r²SCAN+SOC predicts that a Bi-on-W substitution (site 3 of 3) in HfW3N2 (space group P4mm, no. 99) (16.7% Bi) has a density of electronic states g(E) within roughly 0.4 eV on either side of the Fermi level of 0.367 states/eV per atom.
LDA predicts that Zn substituting for Fe in YFeC (space group P42/mmc) (1 in 8) has a density of electronic states g(E) within roughly 0.4 eV on either side of the Fermi level of 0.793 states/eV per atom, a spin polarisation near the Fermi level of -41.00 %, a net spin magnetic moment per cell of 7.989 Bohr magnetons and a highest spin moment of any atom of 1.618 Bohr magnetons.
LDA gives Pt2Ni5Al7 (space group P2/m) a density of electronic states g(E) within roughly 0.4 eV on either side of the Fermi level of 0.395 states/eV per atom.
PBEsol gives a Bi-on-Hf substitution (site 3 of 3) in Hf5TiN6 (space group P-6m2, no. 187) (1 in 20) a density of electronic states g(E) within roughly 0.4 eV on either side of the Fermi level of 0.259 states/eV per atom.
rev-vdW-DF2 gives V3SnSe8 (space group P-3m1, no. 164) a density of electronic states g(E) within roughly 0.4 eV on either side of the Fermi level of 0.773 states/eV per atom, a spin polarisation near the Fermi level of 58.83 % and a highest spin moment of any atom of 1.146 Bohr magnetons.
r²SCAN+rVV10 gives a Cd-on-Al substitution (6-fold site) in CaY2Cu2Al7 (space group R-3m, no. 166) (1 in 28) a density of electronic states g(E) within roughly 0.4 eV on either side of the Fermi level of 0.373 states/eV per atom.
rVV10 predicts that a Sb-on-S substitution (next to 3 Sn) in VSn3S4Se4 (space group P2/m, no. 10) (1 in 8) has a density of electronic states g(E) within roughly 0.4 eV on either side of the Fermi level of 0.334 states/eV per atom, a spin polarisation near the Fermi level of 20.66 %, a net spin magnetic moment per cell of 1.611 Bohr magnetons and a highest spin moment of any atom of 1.085 Bohr magnetons.
r²SCAN+SOC gives PuH2 (space group Fm-3m) (remark: not the ground state) a density of electronic states g(E) within roughly 0.4 eV on either side of the Fermi level of 0.939 states/eV per atom, a highest spin moment of any atom of 5.024 Bohr magnetons and a magnitude of the largest atomic orbital magnetic moment of 1.637 Bohr magnetons.
r²SCAN+SOC predicts that Re substituting for Ti in anti-CdI2-type Ti2O (space group P-3m1) (1 in 18) has a density of electronic states g(E) within roughly 0.4 eV on either side of the Fermi level of 0.412 states/eV per atom.
PBEsol gives a Pb-on-Ga substitution in V3Mn4Ga (space group Pmmm, no. 47) (1 in 4) a density of electronic states g(E) within roughly 0.4 eV on either side of the Fermi level of 0.675 states/eV per atom, a spin polarisation near the Fermi level of -39.95 %, a net spin magnetic moment per cell of 6.189 Bohr magnetons and a highest spin moment of any atom of 0.835 Bohr magnetons.
r²SCAN+SOC gives a neutral Si-on-Al antisite (3-fold site) in Hf2Al2Si2C5 (space group R3m, no. 160) (44-atom cell) a density of electronic states g(E) within roughly 0.4 eV on either side of the Fermi level of 0.172 states/eV per atom.
LDA predicts that a S-on-Te substitution (next to 3 Ca, 1 La and 2 Y) in Ca4LaY3Te8 (space group R-3m, no. 166) (1 in 16) has a density of electronic states g(E) within roughly 0.4 eV on either side of the Fermi level of 0.426 states/eV per atom.
rVV10 gives TiCoNiAl5 (space group I4mm, no. 107) a density of electronic states g(E) within roughly 0.4 eV on either side of the Fermi level of 0.428 states/eV per atom.
optB88-vdW predicts that Nb5Te4 (space group I4/m, no. 87) has a density of electronic states g(E) within roughly 0.4 eV on either side of the Fermi level of 0.624 states/eV per atom.
PBEsol gives a Fe-on-Co substitution in Ru2CoCu2Al5 (space group P4mm, no. 99) (1 in 4) a density of electronic states g(E) within roughly 0.4 eV on either side of the Fermi level of 0.447 states/eV per atom, a net spin magnetic moment per cell of 0.000 Bohr magnetons and a highest spin moment of any atom of 0.000 Bohr magnetons.
HSEsol gives Mg3Y3Pt2Al (space group P31m, no. 157) a density of electronic states g(E) within roughly 0.4 eV on either side of the Fermi level of 0.597 states/eV per atom.
OFR2 gives TiAu2 (space group I4/mmm, no. 139) a density of electronic states g(E) within roughly 0.4 eV on either side of the Fermi level of 0.559 states/eV per atom, a spin polarisation near the Fermi level of 40.80 % and a highest spin moment of any atom of 0.392 Bohr magnetons.
r2SCAN gives Mg substituting for Pd (next to 7 Pd and 5 Ti) in Ti2Pd3 (space group C2/m) (1 in 18) a density of electronic states g(E) within roughly 0.4 eV on either side of the Fermi level of 0.832 states/eV per atom.
PBEsol gives W6Mo3Cr3C2N10 (space group Cm, no. 8) a density of electronic states g(E) within roughly 0.4 eV on either side of the Fermi level of 0.462 states/eV per atom and a formation energy referenced to the P-62m phases of W2MoCrN4 and W2MoCrC4 of -24.96 meV atom⁻¹.
r2SCAN predicts that W2Mo4C5Si (space group P3m1) has a density of electronic states g(E) within roughly 0.4 eV on either side of the Fermi level of 0.322 states/eV per atom.
HSE06 predicts that Hf substituting for V in VCo3 (space group Pm-3m) (12.5% Hf) has a density of electronic states g(E) within roughly 0.4 eV on either side of the Fermi level of 0.302 states/eV per atom.
optPBE-vdW gives a F-on-O substitution in PbFCl-type europium(III) oxychloride (1 in 8) a density of electronic states g(E) within roughly 0.4 eV on either side of the Fermi level of 1.827 states/eV per atom, a spin polarisation near the Fermi level of 100 %, a net spin magnetic moment per cell of 49 Bohr magnetons and a highest spin moment of any atom of 6.127 Bohr magnetons.
r2SCAN predicts that Sc4Pd3In (space group R-3m, no. 166) has a density of electronic states g(E) within roughly 0.4 eV on either side of the Fermi level of 0.616 states/eV per atom.
r2SCAN gives a neutral Al-on-Ru antisite (8-fold site) in Ru3CuAl4 (space group Pmmm) (32-atom cell) a density of electronic states g(E) within roughly 0.4 eV on either side of the Fermi level of 0.296 states/eV per atom.
PBEsol predicts that a Ni-on-Co substitution (next to 9 Co and 3 Ir) in IrCo2Ag (space group R-3m, no. 166) (25% Ni) has a density of electronic states g(E) within roughly 0.4 eV on either side of the Fermi level of 1.062 states/eV per atom, a spin polarisation near the Fermi level of -42.65 %, a net spin magnetic moment per cell of 5.454 Bohr magnetons and a highest spin moment of any atom of 1.736 Bohr magnetons.
vdW-DF3-opt1 gives a Hf-on-Ta substitution in Ta2RhAl3 (space group P6_3/mmc, no. 194) (1 in 12) a density of electronic states g(E) within roughly 0.4 eV on either side of the Fermi level of 0.630 states/eV per atom.
PBEsol predicts that a neutral H interstitial in Cr3B2 (space group P4/mbm) (30-atom cell) has a density of electronic states g(E) within roughly 0.4 eV on either side of the Fermi level of 0.765 states/eV per atom.
r2SCAN predicts that a Pd-on-Cu substitution in SrAgCu (space group I-4m2, no. 119) (1 in 10) has a density of electronic states g(E) within roughly 0.4 eV on either side of the Fermi level of 0.381 states/eV per atom.
r2SCAN predicts that a neutral Mo-on-Al antisite in WMo2Al (space group P4_2/mmc, no. 131) (32-atom cell) has a density of electronic states g(E) within roughly 0.4 eV on either side of the Fermi level of 0.485 states/eV per atom.
PBEsol gives a F-on-N substitution in Ti4N (space group Cmmm, no. 65) (1 in 6) a density of electronic states g(E) within roughly 0.4 eV on either side of the Fermi level of 0.851 states/eV per atom.
PBEsol gives a Ta-on-Mo substitution (next to 1 Al, 3 Ti and 4 W) in TiW2Mo4Al (space group R-3m, no. 166) (1 in 16) a density of electronic states g(E) within roughly 0.4 eV on either side of the Fermi level of 0.784 states/eV per atom.
HSE06 predicts that La5Rh2Au (space group Fmmm, no. 69) has a density of electronic states g(E) within roughly 0.4 eV on either side of the Fermi level of 0.881 states/eV per atom.